{"formula": "ordered In₀.₅Ga₀.₅BAs₂(010)", "sg": "P1", "case": "film 7.4 angstroms in thickness", "xc": "BEEF-vdW", "E_vac − E_CBM [eV]": 4.67}
{"formula": "CuAuSeS₃(001)", "sg": "P2₁/m", "case": "film 22.9 angstroms in thickness", "xc": "hybrid DFT (HSE06)", "E_vac − E_CBM [eV]": 4.40}
{"formula": "indium zirconium fluoride (In₂ZrF₆)", "sg": "C2/m", "case": "(010) facet, film 15.5 angstroms in thickness", "xc": "DFT (LDA)", "E_vac − E_CBM [eV]": 3.80}
{"formula": "CaSr₂BN₃(110)", "sg": "P4/mmm", "case": "film 7.8 angstroms in thickness", "xc": "DFT-PBEsol", "E_vac − E_CBM [eV]": 1.74}
{"formula": "barium scandium gold telluride (BaScAuTe₃)", "sg": "P2₁/m", "case": "(110) facet, film 11.5 angstroms in thickness", "xc": "rev-vdW-DF2", "E_vac − E_CBM [eV]": 3.52}
{"formula": "lanthanum yttrium copper oxide (LaYCu₂O₄)", "sg": "P3̄m1", "case": "(112̄0) facet, film 3.7 angstroms in thickness", "xc": "DFT-PBEsol", "E_vac − E_CBM [eV]": 2.00}
{"formula": "ordered GaSe₀.₇₅S₀.₂₅", "sg": "Cm", "case": "two-dimensional (2D) nanosheet, 1L", "xc": "DFT (LDA)", "remark": "doubtful", "E_vac − E_CBM [eV]": 4.17}
{"formula": "Hf5S7Se3", "sg": "Cm", "case": "sheet, 1 layer", "xc": "HISS", "E_vac − E_CBM [eV]": 4.85}
{"formula": "Pb₂GeBr₆", "sg": "P3̄1m", "case": "two-dimensional (2D) nanosheet, 1L", "xc": "DFT (LDA)", "E_vac − E_CBM [eV]": 4.56}
{"formula": "ordered In₀.₅Ga₀.₅Sb(010)", "sg": "Pmc2₁", "case": "film 7.7 angstroms in thickness", "xc": "DFT (LDA)", "E_vac − E_CBM [eV]": 4.29}
{"formula": "ordered Hg₀.₄Zn₀.₆Se(100)", "sg": "Imm2", "case": "film 6.2 angstroms in thickness", "xc": "DFT (LDA)", "E_vac − E_CBM [eV]": 4.57}
{"formula": "orthorhombic CsO₄I(001)", "sg": "Pnma", "case": "film 21.6 angstroms in thickness", "xc": "DFT (r2SCAN)", "E_vac − E_CBM [eV]": 4.25}
{"formula": "CaPS₃", "sg": "R3̄", "case": "two-dimensional (2D) nanosheet, 3-layer", "xc": "rVV10", "E_vac − E_CBM [eV]": 4.23}
{"formula": "BiSbSTe2", "case": "sheet", "xc": "DFT (r2SCAN)", "E_vac − E_CBM [eV]": 4.35}
{"formula": "CoSb₂O₃Br₂", "case": "two-dimensional (2D) nanosheet", "xc": "vdW-DF2", "remark": "not the ground state", "E_vac − E_CBM [eV]": 4.91}
{"formula": "InSbSnS(112̄0)", "sg": "R3m", "case": "film 9.5 angstroms in thickness", "xc": "DFT (r2SCAN)", "E_vac − E_CBM [eV]": 3.88}